Simulation summary

reactant complex of the gas-phase ligand exchange Mo((CH3)3CN)2(N(CH3)2)2 + SiH2Cl2 → MoH((CH3)3CN)2(N(CH3)2) + SiHCl2N(CH3)2, singlet / ωB97X-D3(BJ) / entropy at 298 K and 1 bar relative to the separated reactants: -215.7 J/(mol K) / Mo-Cl distance (additional bond between the two reactants): 3.07 Å / Mo-Cl Mayer bond order (additional bond between the two reactants): 0.25 / total Hirshfeld charge on the first reactant's atoms: 0.29 e
reactant complex of the gas-phase reaction Ru(C2H5)Cp(CO)2 + SiCl(OSiH3)3 → Ru(C2H5)Cl(CO)2 + Si(OSiH3)3(cyclo[CHCHCHCHCH]), singlet; second reactant: a molecular model of a chloride; surface modeled: silica / ωB97X-D3(BJ) / entropy at 298 K and 1 bar relative to the separated reactants: -201.9 J/(mol K) / total Hirshfeld charge on the first reactant's atoms: 0.04 e